At the LAK on r²SCAN geometries level, a Zn atom (neighbours O at 1.90, 1.93 and 2.08 Å; H at 1.68 Å; nearest metal Ga at 3.05 Å; 1.68 Å from the defect) at an O vacancy holding one H (charge -1; as H on metal; the missing O was bonded to 2 Ga and 2 Zn; nearest metals Ga at 1.3 Å, Zn at 1.8 Å, Zn at 2.0 Å, Zn at 3.1 Å and Ga at 3.6 Å) in amorphous InGaZnO_x (In/Ga/Zn molar ratio 1/3/6) (remark: such values missed their lab check; a learned potential made the glass; metals trap two of the electrons, and in HSE06 such forms are almost never as stable as charge +1; includes a lasting rearrangement of the glass) shows a QCC C_Q for Zn-67 of -17.4 MHz and a η (EFG) of 0.48.
According to HSE06 on r²SCAN geometries, a Zn atom (bonded to 4 O; 2.34 Å from the defect) at interstitial H (charge -1; as a hydroxyl; nearest metals Zn at 2.3 Å, Zn at 2.3 Å, Ga at 2.5 Å, Ga at 2.8 Å and In at 3.0 Å) in amorphous InGaZnO_x (In/Ga/Zn molar ratio 1/1/2) (remark: such values missed their lab check; a learned potential made the glass; metals trap two of the electrons, and in HSE06 such forms are almost never as stable as charge +1) has a QCC C_Q for Zn-67 of 28.1 MHz.
According to r2SCAN, a Zn atom (bonded to 4 O; 3.08 Å from the defect) at an O vacancy (charge 0; the missing O was bonded to 1 In and 3 Zn; nearest metals Zn at 1.6 Å, In at 1.6 Å, Zn at 2.3 Å, Zn at 3.0 Å and Zn at 3.1 Å) in amorphous InGaZnO<sub>4</sub> with a low mass density of 4.75 g cm⁻³ (remark: such values missed their lab check; a learned potential made the glass; includes a lasting rearrangement of the glass) has a QCC C_Q for Zn-67 of 8.0 MHz and a η (EFG) of 0.42.
At the LAK on r²SCAN geometries level, a Zn atom (bonded to 4 O; 3.95 Å from the defect) at an O vacancy holding one H (charge -1; as H on metal; the missing O was bonded to 1 In, 1 Ga and 1 Zn; nearest metals In at 2.2 Å, In at 2.6 Å, Ga at 3.3 Å, Zn at 3.6 Å and Ga at 3.8 Å) in amorphous InGaZnO_x (In/Ga/Zn molar ratio 2/1/1) (remark: such values missed their lab check; a learned potential made the glass; it may ionize in a larger cell; metals trap two of the electrons, and in HSE06 such forms are almost never as stable as charge +1; includes a lasting rearrangement of the glass) shows a QCC C_Q for Zn-67 of 29.0 MHz.
At the r²SCAN with semicore states level, a Zn atom (bonded to 4 O at 1.93 to 2.07 Å) in amorphous In-Zn oxide (In:Zn = 1:3) (defect-free, quenched sample 2) (remark: such values missed their lab check; a learned potential made the glass) shows a QCC C_Q for Zn-67 of 22.4 MHz.
At the HSE06 on r²SCAN geometries level, a Zn atom (bonded to 4 O; 3.32 Å from the defect) at an O vacancy (charge +2; the missing O was bonded to 4 Zn; nearest metals Zn at 2.0 Å, Zn at 2.1 Å, Zn at 2.2 Å, Zn at 2.8 Å and Zn at 3.3 Å) in amorphous InGaZnO_x (In/Ga/Zn molar ratio 1/1/4) (remark: such values missed their lab check; a learned potential made the glass) shows a QCC C_Q for Zn-67 of -20.3 MHz.
According to r2SCAN, a Zn atom (bonded to 4 O; 3.19 Å from the defect) (the higher in coupling of 2 such) at an O vacancy holding two H (charge 0; as two H on metals; the missing O was bonded to 2 In and 1 Ga; nearest metals Ga at 1.8 Å, In at 2.1 Å, Zn at 3.0 Å, In at 3.2 Å and Zn at 3.4 Å) in amorphous InGaZnO_x (In/Ga/Zn molar ratio 5/1/6) (remark: such values missed their lab check; a learned potential made the glass; includes a lasting rearrangement of the glass) has a QCC C_Q for Zn-67 of -17.5 MHz and a η (EFG) of 0.56.
At the HSE06 on r²SCAN geometries level, a Zn atom (bonded to 4 O at 1.92 to 2.05 Å) in amorphous InGaZnO_x (In/Ga/Zn molar ratio 1/2/1) (quenched structure 4, no defects) (remark: such values missed their lab check; a learned potential made the glass) shows a QCC C_Q for Zn-67 of -21.5 MHz.
At the HSE06 on r²SCAN geometries level, a Zn atom (bonded to 4 O; 3.91 Å from the defect) at an O vacancy holding one H (charge -1; as H on metal; the missing O was bonded to 2 In and 1 Ga; nearest metals Ga at 2.0 Å, In at 2.7 Å, In at 3.0 Å, In at 3.1 Å and In at 3.4 Å) in amorphous InGaZnO_x (In/Ga/Zn molar ratio 10/1/1) (remark: such values missed their lab check; a learned potential made the glass; it may ionize in a larger cell; metals trap two of the electrons, and in HSE06 such forms are almost never as stable as charge +1; includes a lasting rearrangement of the glass) shows a QCC C_Q for Zn-67 of 12.4 MHz.
According to r2SCAN, a Zn atom (bonded to 4 O; 3.71 Å from the defect) at an O vacancy (charge 0; the missing O was bonded to 4 Zn; nearest metals Zn at 1.4 Å, Zn at 1.7 Å, Zn at 2.1 Å, Zn at 2.5 Å and Zn at 3.6 Å) in a-In-Zn-O (cation ratio In:Zn = 1:5) (remark: such values missed their lab check; a learned potential made the glass) has a QCC C_Q for Zn-67 of 18.0 MHz and a η (EFG) of 0.68.
At the r2SCAN level, a Zn atom (bonded to 4 O at 1.87 to 2.03 Å) in amorphous In-Ga-Zn oxide (In:Ga:Zn = 4:2:3) (defect-free, quenched sample 3) (remark: such values missed their lab check; a learned potential made the glass) shows a QCC C_Q for Zn-67 of -17.3 MHz and a η (EFG) of 0.71.
At the r2SCAN level, a Zn atom (bonded to 4 O at 1.95 to 2.06 Å) (the higher in coupling of 2 such) in amorphous InGaZnO_x (In/Ga/Zn molar ratio 2/1/3) (quenched structure 1, no defects) (remark: such values missed their lab check; a learned potential made the glass) shows a QCC C_Q for Zn-67 of 26.7 MHz and a η (EFG) of 0.47.
At the LAK on r²SCAN geometries level, a Zn atom (bonded to 4 O; 3.57 Å from the defect) at an O vacancy holding one H (charge -1; as H on metal; the missing O was bonded to 2 Ga and 1 Zn; nearest metals Ga at 1.7 Å, Zn at 1.8 Å, Ga at 2.5 Å, Zn at 3.1 Å and Zn at 3.3 Å) in a-Ga-Zn-O (cation ratio Ga:Zn = 1:5) (remark: such values missed their lab check; a learned potential made the glass; metals trap two of the electrons, and in HSE06 such forms are almost never as stable as charge +1) shows a QCC C_Q for Zn-67 of 26.5 MHz.
At the r2SCAN level, a Zn atom (bonded to 4 O at 1.96 to 2.03 Å) in amorphous Ga-Zn oxide (Ga:Zn = 1:2) (defect-free, quenched sample 2) (remark: such values missed their lab check; a learned potential made the glass) shows a QCC C_Q for Zn-67 of -14.2 MHz and a η (EFG) of 0.66.
According to r²SCAN with semicore states, a Zn atom (bonded to 4 O at 1.91 to 2.07 Å) in a-In-Zn-O (cation ratio In:Zn = 1:2) (quenched structure 1, no defects) (remark: such values missed their lab check; a learned potential made the glass; the sign means little, as η is near 1) has a QCC C_Q for Zn-67 of -20.0 MHz.
According to r2SCAN, a Zn atom (bonded to 5 O; to 4 O without the defect; 2.82 Å from the defect) at interstitial H (charge +1; as a hydroxyl; nearest metals Zn at 2.6 Å, In at 2.8 Å, Zn at 2.8 Å, In at 2.9 Å and Ga at 3.0 Å) in amorphous In-Ga-Zn oxide (In:Ga:Zn = 5:1:3) (remark: such values missed their lab check; a learned potential made the glass; includes a lasting rearrangement of the glass; the sign means little, as η is near 1) has a QCC C_Q for Zn-67 of -22.2 MHz and a η (EFG) of 0.96.